{"compound": "a-SiO_x with x = 1.5 (simulation cell: Si44O66)", "system": "one HF molecule, min.-energy site, 1 cell, d(center–nearest atom) = 2.63 Å in pristine glass, min. contact d(H···O) = 1.70 Å", "method": "rev-vdW-DF2 on r2SCAN+rVV10 geometries", "remark": "not checked against measurements; the glass is a bond-switching model", "solution energy E_sol (gas-phase reference, negative = bound) [eV]": -0.52}
{"compound": "rocksalt-structured GaN with 16.7% of its cation sites taken by Ca and 16.7% by Sn", "system": "unstressed, disorder represented by a single Ga32Ca8Sn8N48 quasirandom cell", "method": "r2SCAN+rVV10", "remark": "not checked against measurements", "a lattice parameter [Å]": 4.502}
{"compound": "indium gallium zinc oxide", "space_group": "R3m", "system": "Al_i defect, ordered cell, defect charge +3", "method": "hybrid DFT (HSE06)", "remark": "its small supercell probably lowers the symmetry", "distance between Al and its 4th closest O neighbour [Å]": 1.93, "Al–O stretching force constant for the 4th nearest O atom [eV/Å²]": 2.5, "distance between Al and its 5th closest O neighbour [Å]": 2.13, "Al–O stretching force constant for the 5th nearest O atom [eV/Å²]": -1.6, "minimum aluminum–zinc separation r_min [Å]": 2.52, "bond-stretching force constant k between Al and its nearest Zn neighbor [eV/Å²]": 5.7}
{"compound": "oxygen vacancy with 2 added hydrogen atoms near the interface of Al2O3 on As-terminated In0.5Ga0.5As(001)", "system": "1.0 Å into the amorphous Al2O3 from interface 1, the upper (001) face of In0.5Ga0.5As terminated in arsenic, against Al2O3", "method": "hybrid DFT (HSE06)", "remark": "one site in one model; the passivant doesn't stay bonded at the defect", "net spin moment, q = +2 [μ_B]": 0.00}
{"compound": "Si dangling-bond site backed by three N and substituted with Sb, near the interface of Si3N4 on the polar orientations of Al0.25Ga0.75N", "system": "depth 5.1 Å in a-Si3N4 from interface 2 with the N face (000-1) of Al0.25Ga0.75N", "method": "DFT (r2SCAN)", "remark": "one site in one model; shallow levels aren't counted; its depth differs with its charge", "preferred charge state in the p-type limit (Fermi level at the Al0.25Ga0.75N VBM) [e]": 1, "favored charge state under n-type-limit conditions, E_F = E_C of Al0.25Ga0.75N [e]": -1}
{"compound": "amorphous SiO2 with 4.1 OH per nm²", "system": "band of the antisymmetric Si-C stretch of CH3 bonded to Si (mixed with the rock of CH3 bonded to Si; skeletal bend at Si bonded to two C, N and O; one mode per cell) at the reacting site after the step O-H* + SiMe3(NMe2) → O-SiMe2(NMe2)* + CH4, 1.5 nm² cell", "method": "r2SCAN+rVV10", "remark": "one small patch, and a learned potential made the glass; noisy force constants; the product may have lower forms", "weight of the assigned motion in the band [%]": 42}
{"compound": "gas-phase abstraction from Sn(CH3)4 by atomic bromine to form Sn(CH2)(CH3)3 and HBr", "method": "PW6B95-D3(BJ) on a saddle from the learned potential OrbMol-v2", "remark": "not checked against measurements; DFT didn't confirm this saddle", "TS electronic energy relative to isolated reactants (doublet surface) [kJ/mol]": 32.0}
{"compound": "ordered Hf0.5Zr0.5O2", "space_group": "Pc", "system": "(Si_Hf + Sr_Hf) complex, ordered alloy, lowest-energy configuration for each charge state", "method": "hybrid DFT (HSE06)", "remark": "not checked against measurements", "charge-state -2 relaxation volume, Fermi level pinned to the valence band edge [Å3]": 10.8, "relaxation volume of the defect with charge -2, electron chemical potential at the CBM [Å3]": 7.3, "gradient of formation energy against tensile biaxial strain, (001) plane, charge -2, p-type limit (E_F at VBM) [meV/%]": -188, "dE^f/dε under [100] uniaxial tension, charge state -2, E_F = E_V [meV/%]": -21}